Calculated properties

Crystal; Case; Method; Remark; Result
As-vacancy defect near the interface between HfO₂ and GaAs(110); 3.1 Å into the GaAs from interface 1, the upper (110) face of GaAs against HfO2, at a site bonded to 4 Ga; HSE06 hybrid DFT; "one site in one model; the defect moves or rebonds away from this site; this method missed its lab check"; "thermodynamic charge transition level ε(+1/-1) referenced to the GaAs valence band maximum 0.59 eV; E_CBM(GaAs) − ε(+1/-1) 0.66 eV; (+1/-1) charge transition level above the VBM of amorphous HfO₂ 4.04 eV; trap level (+1/-1) below EC of a-HfO₂ 1.52 eV"
oxygen vacancy near the interface between Al₂O₃ and Ga-terminated GaAs(001); 1.3 Å into the amorphous Al2O3 from interface 2, the lower cation-terminated (001) face of GaAs against Al2O3, at a site bonded to 2 Al + 1 Ga; HSE06 hybrid DFT; "one site in one model; not converged with the cell's size; a lower structure may be missing; this method missed its lab check"; "thermodynamic charge transition level ε(+2/+1) referenced to the GaAs valence band maximum 0.67 eV; E_CBM(GaAs) − ε(+2/+1) 0.57 eV; (+2/+1) charge transition level above the VBM of amorphous Al₂O₃ 3.43 eV; trap level (+2/+1) below EC of a-Al₂O₃ 2.01 eV"
an As vacancy near the interface of pseudomorphic In0.5Ga0.5P on GaAs(001); 7.7 Å into the GaAs from interface 1, at a site bonded to 4 Ga; HISS; "one site in one model; the defect moves or rebonds away from this site; not converged with the cell's size; the same calculation in HSE06 missed its lab check"; thermodynamic charge transition level ε(-1/-3) referenced to the GaAs valence band maximum 1.03 eV